| formula | system | method | remark | thermodynamic charge-state transition energy (+1/0) measured from the valence band top of amorphous InGaZnO4 [eV] | thermodynamic charge-state transition energy (0/-1) measured from the valence band top of amorphous InGaZnO4 [eV] |
|---|---|---|---|---|---|
| V_O + N near the interface of a-SiO2 on a-InGaZnO4 (model 2) | 1.2 Å into the amorphous InGaZnO4 from interface 1 | TASK | one site in one model; the glass itself may hold the carrier; the same calculation in HSE06 missed its lab check | 0.67 | 1.68 |